DFT results

We ran PBEsol ΔSCF on r²SCAN geometries on an Al atom (bonded to 1 N at 1.81 Å and 3 O at 1.81 to 1.84 Å; bonded to the added N; 3.6 Å into the amorphous Al2O3 from the electrode's outer plane) at N on O's site (2.1 Å into the amorphous Al2O3 from the electrode's outer plane) in a stack of amorphous Al2O3 between TiN(001) electrodes (remark: atoms' shifts narrowly missed their lab check; one small model of the interface; the stack has a lower, rebuilt form; the oxide's binding energies are probably too high) and found that its Al 2p BE (vs. E_F, calibrated to one measured line) is 75.30 eV.
We ran HSE06 at r²SCAN's lattice on the Ge_Ga-Mg_Ga associate in hexagonal GaN (charge 0, C1 symmetry, local vibrational mode: the 2nd highest of 4, in a phonon gap) (remark: its lab check passed, but had no case like this) and found that its harmonic vibrational frequency is 379 cm⁻¹.
We ran HSE06-D3(BJ)//r²SCAN+rVV10 on the reaction Ga-O-H* + InMe3 → Ga-O-InMe2* + CH4 (next cycle's ligand exchange; following O-H* + GaMe3 → O-GaMe2* + CH4 and then O-GaMe2* + H2O → O-GaMe(OH)* + CH4 and then O-GaMe(OH)* + H2O → O-Ga(OH)2* + CH4; the grafted Ga is bonded to one O and one OH of the surface) on (101)-oriented alpha-cristobalite SiO2 with a silanol number of 4.9 OH/nm2 (all single silanols) (A_cell = 1.63 nm²) (remark: r2SCAN+rVV10 missed its lab check on barriers; the reference surface relaxed to a lower form; the starting fragment isn't quite the equation's) and found that its ΔE‡ relative to the adsorbed reactants is 0.47 eV, its ΔE‡ relative to separated reactants is -0.57 eV and its transition-state energy relative to the adsorbed products is 1.22 eV.
When TS2 for NH3-assisted Si–N hydrolysis of Si(CH3)3-NHSiH3 (SiCN cluster model) in water (3 further explicit waters, etchant at 1 mol/L, associative path; at this point: Si-N breaks and H transfer) is calculated with B3LYP-D4/C-PCM, the Si–N distance to the leaving group is 2.023 Å and the imaginary frequency magnitude is 748 cm⁻¹.
When TaAl3 (I4/mmm) (D0₂₂, ideal shear in the (110)[1-10] system, relaxed (other stresses zero)) is calculated with r²SCAN, the length of the most stretched Ta–Al bond at 0% shear strain is 2.861 Å, the length of the most stretched Ta–Al bond at 1.4% shear strain is 2.871 Å, the length of the most stretched Ta–Al bond at 3.5% shear strain is 2.886 Å, the length of the most stretched Ta–Al bond at 7% shear strain is 2.914 Å, the length of the most stretched Ta–Al bond at 10.5% shear strain is 2.946 Å and the length of the most stretched Ta–Al bond at 14% shear strain is 2.978 Å.
We ran HSE06 (partly with r²SCAN force constants) + T-matrix and Boltzmann transport on N on Se's site in zinc-blende ZnSe (F-43m) (charge -1, no free-carrier scattering, 1e20 defects/cm³) (remark: the same calculation in r2SCAN missed its lab check on dopants that give free carriers; the defect's scattering is probably a little low) and found that its reduction in lattice thermal conductivity at room temperature is 20 % and its increase in thermal resistivity at room temperature is 14 m K/kW.
When the Ca_Hf-W_Hf associate in monoclinic HfO2 (P2_1/c) (global-minimum configuration found for each charge state) is calculated with DD-r²SCAN (remark: not checked against measurements), the ΔV_rel (q = -2, E_F = E_V) is 8.0 Å3 and the V_rel (q = -2, E_F = CBM) is 5.5 Å3.
We ran r²SCAN+rVV10 on the (-111) surface of monoclinic ZrO2, bare at first, then loaded with 3.0 HCl per nm² (1.33 nm² slab cell) (remark: a rebuilt layer, which a real surface needn't reach) and found that its HOMO level of the slab's upper half relative to vacuum is -7.34 eV and its conduction band minimum of the slab's upper half relative to vacuum is -3.12 eV.